crystal & space group & case & theory & calculated lowest direct bandgap [eV] \\
\hline
In2AlAs2Sb(010) slab & Imm2, #44 & 8.6 Å film & DFT-PBEsol & 0.717 \\